Simulation summary

When the hexagonal Pt3U(0001) surface (slab thickness = 9.9 Å) is calculated with rVV10, the surface energy is 1.6 J m⁻².

We ran PET-OMat-S (machine-learned potential) on Ba3As (space group R-3m, No. 166) and found that its heat of formation is -0.6 eV atom⁻¹.

When the (10-10) surface of InAl2C (space group P63/mmc) (13.5 Å film) is calculated with HISS (remark: doubtful: it includes the strain energy of another functional's geometry), the surface energy is 1.4 J m⁻².

We ran r2SCAN on neutral interstitial C (C_i) in Ga3Fe3Mn2 (space group Pmmm, No. 47) (supercell of 32 atoms) and found that its maximum host-atom displacement is 0.138 angstrom.

When La2Sr (space group P-3m1, No. 164) is calculated with r2SCAN, the volume is 43 A^3/atom.

When Mg2Rh3Ge2 (space group R-3m) is calculated with HSE06 (remark: doubtful: it includes the strain energy of another functional's geometry), the heat of formation is -0.7 eV atom⁻¹.

We ran PBEsol on a neutral Co-on-Ta antisite (Co_Ta) in Al4Co2TaTi (space group Pmm2, No. 25) (pure-element reservoirs, 32-atom supercell) and found that its ΔEf is -0.3 eV.

We ran PBEsol on a neutral B-site vacancy (V_B) in sodium strontium orthoborate (space group P21/c, No. 14) (pure-element reservoirs, 48-atom supercell) and found that its ΔEf is 10.3 eV.